First-principles data

Compound; Space group; System; Method; Remark; Result
Pd6InSb; #123; -; TPSS; -; density of states within about 0.2 eV of the Fermi level 0.333 states/eV per atom
ZrIr2Co; #123; -; GGA-PBEsol; doubtful: the average over energy may be far from the value at the Fermi level itself, and can even change the other way; density of states within about 0.2 eV of the Fermi level 0.909 states/eV per atom
LaNiSnGe2; I4mm; -; PBEsol+SOC; -; density of states within about 0.2 eV of the Fermi level 0.274 states/eV per atom
Ti3NbAl2N2; #156; -; r²SCAN; -; density of states within about 0.2 eV of the Fermi level 0.442 states/eV per atom
YIn2Ga2As5; Immm; -; r²SCAN; -; density of states within about 0.2 eV of the Fermi level 0.489 states/eV per atom
W5Co; #65; -1.5% uniaxial strain along [100]; GGA-PBEsol; -; "density of states within about 0.2 eV of the Fermi level 0.849 states/eV per atom; spin polarisation near the Fermi level -31.47 %; largest spin moment on one atom 1.225 μB; energy relative to the unstrained cell 3.403 meV/atom; uniaxial stress, positive in tension -4.870 GPa"
ordered LaCo2In0.5Ga1.5; #115; +1% uniaxial strain along [001], other dimensions held; GGA-PBEsol; -; "density of states within about 0.2 eV of the Fermi level 0.643 states/eV per atom; energy relative to the unstrained cell 0.733 meV/atom; uniaxial stress, positive in tension 1.638 GPa"
Ru4IrPdGe2; #115; on the lattice of Fe4IrPdGe2; HSE03; doubtful: it relaxed to a cell whose proportions differ from the given one's by over 8%; density of states within about 0.2 eV of the Fermi level 0.525 states/eV per atom
SrPdF5; #71; -; r²SCAN; -; density of states within about 0.2 eV of the Fermi level 0.082 states/eV per atom
MnFe2MgN; P4/mmm; -1% biaxial strain in the (001) plane; HSE06; -; "density of states within about 0.2 eV of the Fermi level 0.214 states/eV per atom; spin polarisation near the Fermi level -72.33 %; largest spin moment on one atom 3.136 μB"
B2 PdAl; -; -0.8% biaxial strain in the (001) plane; GW (G0W0@PBEsol); -; "density of states within about 0.2 eV of the Fermi level 0.316 states/eV per atom; mean Fermi velocity 10.36 10⁵ m/s"
La4TiPS2; #10; -; LDA; -; "density of states within about 0.2 eV of the Fermi level 1.028 states/eV per atom; spin polarisation near the Fermi level 31.41 %"
Mg2CdS2Te; #156; -; rev-vdW-DF2; -; density of states within about 0.2 eV of the Fermi level 0.104 states/eV per atom
TcPt3O6; #65; -1.5% biaxial strain in the (010) plane; HSE06; -; "density of states within about 0.2 eV of the Fermi level 0.180 states/eV per atom; energy relative to the unstrained cell 7.249 meV/atom; mean in-plane stress, positive in tension -6.940 GPa"
Sc4CoCu2Ga; #166; +2.4% biaxial strain in the (10-10) plane; HSE06; -; "density of states within about 0.2 eV of the Fermi level 0.486 states/eV per atom; energy relative to the unstrained cell 9.752 meV/atom; mean in-plane stress, positive in tension 3.753 GPa"
Hf4AuGeC2; #187; +3% biaxial strain in the (0001) plane, other dimensions held; HSE06; -; "density of states within about 0.2 eV of the Fermi level 0.395 states/eV per atom; energy relative to the unstrained cell 33.36 meV/atom; mean in-plane stress, positive in tension 10.40 GPa"
Cd2SnSSe2; #164; -; WC; -; density of states within about 0.2 eV of the Fermi level 0.111 states/eV per atom
OsSn2; #140; +3% uniaxial strain along [100], other dimensions held; OFR2; -; density of states within about 0.2 eV of the Fermi level 0.830 states/eV per atom
TaTiSi; #189; on the lattice of TaMoSi; LAK; -; density of states within about 0.2 eV of the Fermi level 0.749 states/eV per atom
TiV4W; #216; -; HSE06; -; density of states within about 0.2 eV of the Fermi level 1.290 states/eV per atom
Ru2RhNi2Al5; #166; -; r²SCAN-L; -; density of states within about 0.2 eV of the Fermi level 0.367 states/eV per atom
Sn3Zn2Te5; #166; -; r²SCAN+rVV10; -; density of states within about 0.2 eV of the Fermi level 0.144 states/eV per atom
CaPd5; #216; -; r²SCAN; -; density of states within about 0.2 eV of the Fermi level 0.651 states/eV per atom
delafossite PtCoO2; -; -1.5% uniaxial strain along [0001]; rSCAN; -; density of states within about 0.2 eV of the Fermi level 0.104 states/eV per atom